1. silanol-terminated SiO₂ (α-cristobalite, (101) face) with 4.9 single ≡Si–OH sites per nm², O atom (in Cl2HMoO2; bonded to Mo) of the adsorbed product of the step O-MoOCl3* + H2O → O-MoOCl2(OH)* + HCl (earlier: MoOCl4 binds at O-H and loses Cl as HCl), surface coverage 0.61 nm⁻²: HSE06 ΔSCF on r2SCAN+rVV10 geometries (remark: its lab check passed, but had no case like this; the product may have lower forms) O 1s core-electron binding energy (CEBE) from the adsorbate-free substrate's vacuum level on a scale anchored to one measured line 537.81 eV, O 1s chemical shift referenced to the substrate's own O 1s line -0.15 eV
2. amorphous InGaZnO4 of low density (5.24 g/cm³), O atom (bonded to 2 In and 2 Zn at 1.94 to 2.41 Å), defect-free, quenched sample 4: HSE06 on r2SCAN geometries (remark: such values missed their lab check; a learned potential made the glass) C_Q (e²qQ/h) of ¹⁷O 2.73 MHz
3. amorphous HfO₂ with 6.7 OH/nm², reaction C4H10N* + H* → BuNH2 at a full inhibitor layer of butylamine (bound by BuNH2 + OH* → C4H10N* + H2O; 4.2 per nm²), slab cell with a surface area of 1.19 nm²: transition-state theory on optB88-vdW//r2SCAN+rVV10 (remark: r2SCAN+rVV10 missed its lab check on layers' densities and losses; one patch of a glass that a learned potential made) log10 of the net rate per site in s⁻¹ at 150 °C, ignoring competing reactions 4.7, log10 of the net rate per site in s⁻¹ at 250 °C, ignoring competing reactions 6.6, log10 of the net rate per site in s⁻¹ at 350 °C, ignoring competing reactions 7.6, log10 of the net rate per site in s⁻¹ at 450 °C, ignoring competing reactions 8.3
4. gaseous RuCl(OH)⁺, quartet, cation of: chloro(hydroxo)ruthenium: ωB97X-D3(BJ) Hirshfeld charge of the ruthenium atom 0.94 e, Hirshfeld charge of the chlorine atom 0.03 e, Hirshfeld partial charge of the OH fragment 0.04 e, Hirshfeld spin population ρ_spin(Ru) 2.48, Hirshfeld spin population ρ_spin(Cl) 0.28, sum of Hirshfeld spin populations on O and H of the hydroxo ligand 0.25
5. O-precovered Ru(0001) (0.25 ML, hcp sites, 2×2), F atom (bonded to W, and to Ru of the surface; one of 2 alike) of intact adsorbed WF6, surface coverage 0.99 nm⁻²: r2SCAN on r2SCAN+rVV10 geometries (remark: partly dissociated, with a bond stretched by over 18%; a bond of the surface opens) ground-state Bader charge of F -0.66 e, Q_Bader of F (final state, incl. core-hole charge) -0.02 e, increase in the adsorbate's Bader electron population with the core hole (an overestimate of the charge transfer) 0.45
6. SiMe3(NHSiMe3) adsorbed on Si(100)-(2×1), with one NH2 and one H on each dimer, and every NH2 on the same side of the row, 0.85 intact molecules per nm²: rev-vdW-DF2//r2SCAN+rVV10 (remark: not checked against measurements) adsorption energy, defined as E(adsorbate/surface) − E(surface) − E(free adsorbate) -0.63 eV
7. amorphous Ga2O3, O atom (neighbours Ga at 1.85 Å (which has 4 O), Ga at 1.86 Å (3 O), Ga at 1.95 Å (5 O); 2.91 Å from the defect) at an O vacancy holding one H (charge +1; as H on metal; the missing O was bonded to 3 Ga; nearest metals Ga at 1.7 Å, Ga at 2.5 Å, Ga at 2.6 Å, Ga at 3.6 Å and Ga at 3.6 Å): HSE06 on r2SCAN geometries (remark: such values missed their lab check; a learned potential made the glass; includes a lasting rearrangement of the glass) C_Q (e²qQ/h) of ¹⁷O 6.42 MHz, EFG tensor asymmetry 0.14
8. bare (110) face of molybdenum, reaction [C4H9O3P]H* + Ru(EtCp)2 → [C4H9O3P]Ru(EtCp)* + EtCpH (Ru(EtCp)2 = bis(ethylcyclopentadienyl)ruthenium) at a full inhibitor layer of butylphosphonic acid (bound by BuPO3H2 → PC4H10O3* + ½ H2; 5.9 per nm²), less one molecule per cell,, in-plane cell area 1.54 nm², pressure of the gas 10 Pa: transition-state theory on optB88-vdW//r2SCAN+rVV10 (remark: not checked against measurements; from a constrained structure, not a true saddle; the final products' energy is unknown; the reference layer relaxed to a lower form; with estimated vibrations) log10 of the net rate per site in s⁻¹ at 150 °C, ignoring competing reactions -69.9, log10 of the net rate per site in s⁻¹ at 250 °C, ignoring competing reactions -56.8, log10 of the net rate per site in s⁻¹ at 350 °C, ignoring competing reactions -47.9